{"formula": "a-Zr0.36La0.26Si0.26Hf0.12O1.87", "xc": "r2SCAN+rVV10", "remark": "a learned potential made the glass", "density [g/cm³]": 5.483, "Young's modulus [GPa]": 103, "mean coordination of the cations": 6.00, "mean bond length [Å]": 2.161, "formation energy [eV/atom]": -3.54}
{"formula": "amorphous Fe74B16Si10", "xc": "r2SCAN", "remark": "a learned potential made the glass", "density [g/cm³]": 7.045, "mean coordination": 12.1, "mean bond length [Å]": 2.487, "formation energy [eV/atom]": -0.0240}
{"formula": "Co66Hf16Nb11Ta7 metallic glass", "xc": "r2SCAN", "remark": "a learned potential made the glass", "density [g/cm³]": 11.03, "mean coordination": 12.4, "mean bond length [Å]": 2.687, "formation energy [eV/atom]": -0.0283}
{"formula": "a-AlSiZrHfOxNy (Al:Si:Zr:Hf = 51:28:14:7, O:N = 65:35)", "xc": "r2SCAN+rVV10", "remark": "a learned potential made the glass", "density [g/cm³]": 4.002, "Young's modulus [GPa]": 159, "mean coordination of the cations": 4.58, "mean bond length [Å]": 1.883, "formation energy [eV/atom]": -2.53}
{"formula": "a-Ga24Ge34Se42", "xc": "r2SCAN+rVV10", "remark": "a learned potential made the glass", "density [g/cm³]": 4.943, "Young's modulus [GPa]": 49.5, "mean coordination": 3.38, "mean bond length [Å]": 2.471, "formation energy [eV/atom]": -0.270}
{"formula": "a-Ge27Se10Te63", "xc": "r2SCAN+rVV10", "remark": "a learned potential made the glass", "density [g/cm³]": 5.221, "Young's modulus [GPa]": 19.6, "mean coordination": 2.60, "mean bond length [Å]": 2.636, "formation energy [eV/atom]": 0.0232}
{"formula": "amorphous Si87Al13 oxynitride with 44% N", "xc": "r2SCAN+rVV10", "remark": "a learned potential made the glass", "density [g/cm³]": 2.697, "Young's modulus [GPa]": 151, "mean coordination of the cations": 4.00, "mean bond length [Å]": 1.704, "formation energy [eV/atom]": -2.05}
{"formula": "amorphous Ge30Sb18Te52", "xc": "r2SCAN+rVV10", "remark": "a learned potential made the glass", "density [g/cm³]": 5.683, "Young's modulus [GPa]": 25.6, "mean coordination": 2.87, "mean bond length [Å]": 2.786, "formation energy [eV/atom]": 0.0439}
{"formula": "amorphous In13Ge7Te80", "xc": "r2SCAN+rVV10", "remark": "a learned potential made the glass", "density [g/cm³]": 5.695, "Young's modulus [GPa]": 21.1, "mean coordination": 2.74, "mean bond length [Å]": 2.825, "formation energy [eV/atom]": -0.0322}
{"formula": "a-In0.53Sn0.27W0.2O1.935", "xc": "r2SCAN+rVV10", "remark": "a learned potential made the glass", "density [g/cm³]": 6.857, "Young's modulus [GPa]": 102, "mean coordination of the cations": 5.67, "mean bond length [Å]": 2.071, "formation energy [eV/atom]": -1.90}
{"formula": "a-Al15.9Si11.5B7.8P1.8O63", "xc": "r2SCAN+rVV10", "remark": "a learned potential made the glass", "density [g/cm³]": 2.411, "Young's modulus [GPa]": 74.1, "mean coordination of the cations": 3.89, "mean bond length [Å]": 1.649, "formation energy [eV/atom]": -2.92}
{"formula": "a-Hf0.39Ta0.31Y0.3O2.005", "xc": "r2SCAN+rVV10", "remark": "a learned potential made the glass", "density [g/cm³]": 7.857, "Young's modulus [GPa]": 119, "mean coordination of the cations": 6.37, "mean bond length [Å]": 2.140, "formation energy [eV/atom]": -3.56}
{"formula": "a-Ga0.23La0.22Te0.55O1.775", "xc": "r2SCAN+rVV10", "remark": "a learned potential made the glass", "density [g/cm³]": 5.531, "Young's modulus [GPa]": 51.7, "mean coordination of the cations": 4.83, "mean bond length [Å]": 2.131, "formation energy [eV/atom]": -1.87}
{"formula": "a-Zn0.54Ga0.46O1.23", "xc": "r2SCAN+rVV10", "remark": "a learned potential made the glass", "density [g/cm³]": 5.300, "Young's modulus [GPa]": 97.6, "mean coordination of the cations": 4.25, "mean bond length [Å]": 1.928, "formation energy [eV/atom]": -1.78}
{"formula": "a-Hf0.4La0.25Ta0.23Sr0.12O1.87", "xc": "r2SCAN+rVV10", "remark": "a learned potential made the glass", "density [g/cm³]": 7.700, "Young's modulus [GPa]": 102, "mean coordination of the cations": 6.57, "mean bond length [Å]": 2.262, "formation energy [eV/atom]": -3.56}
{"formula": "amorphous Ta40Zr30Hf18Ti12 oxide", "xc": "r2SCAN+rVV10", "remark": "a learned potential made the glass", "density [g/cm³]": 7.138, "Young's modulus [GPa]": 122, "mean coordination of the cations": 6.23, "mean bond length [Å]": 2.055, "formation energy [eV/atom]": -3.37}